Li₂GaAlTe₄ (space group I4̄) | the study of doping limits (r2SCAN, against HSE06's band edges) | p-type doping limit above the VBM 0.24 eV | n-type Fermi-level limit below EC 0.67 eV | minimum of the electron and hole doping limits 0.24 eV
ZnGa2Se4 (space group C2) | the study of doping limits (r2SCAN+rVV10, against HSE06's band edges) | p-type doping limit above the VBM 0.85 eV | n-type Fermi-level limit below EC 0.73 eV | minimum of the electron and hole doping limits 0.73 eV
MgCd₂ZnTe₄ (space group I4̄) | the study of doping limits (r2SCAN, against HSE06's band edges) | p-type doping limit above the VBM -0.08 eV | n-type Fermi-level limit below EC -0.05 eV
BaSrZrTiN4 (space group P4mm) | the study of doping limits (r2SCAN, against HSE06's band edges) | p-type doping limit above the VBM 0.53 eV | n-type Fermi-level limit below EC -0.93 eV
Cu₂MgSiTeSe₃ (space group Cm) | the study of doping limits (r2SCAN, against HSE06's band edges) | p-type doping limit above the VBM -0.15 eV | n-type Fermi-level limit below EC 1.21 eV
LiCu₃HfS₄ (space group P4̄3m) | the study of doping limits (r2SCAN, against HSE06's band edges) | p-type doping limit above the VBM 0.41 eV | n-type Fermi-level limit below EC 1.59 eV
Sr₂AuO₃ (space group C2/m) | the study of doping limits (r2SCAN+rVV10, against HSE06's band edges) | p-type doping limit above the VBM -0.41 eV | n-type Fermi-level limit below EC 1.81 eV
CdZnSeS (space group Pca2₁) | the study of doping limits (r2SCAN, against HSE06's band edges) | p-type doping limit above the VBM -0.35 eV | n-type Fermi-level limit below EC -0.50 eV | larger of the n-type and p-type doping limits -0.35 eV